First-principles data

Within r²SCAN, SrCoAl6 (P4/mmm, tetragonal) is found to have a maximum ρλ over the transport axes of 22.8 ×10⁻¹⁶ Ω m². CoNi2Pt (Pmm2) was studied in r²SCAN, where its maximum ρλ over the transport axes equals 9.10 ×10⁻¹⁶ Ω m² and its degree of transport spin polarisation equals 46 %. TiPd5Au4 (C2/m, monoclinic) was studied in r²SCAN, where its maximum ρλ over the transport axes equals 22.4 ×10⁻¹⁶ Ω m². Within r²SCAN, Sr2Zn6Si3 (P-62m, hexagonal) is found to have a maximum ρλ over the transport axes of 65.2 ×10⁻¹⁶ Ω m².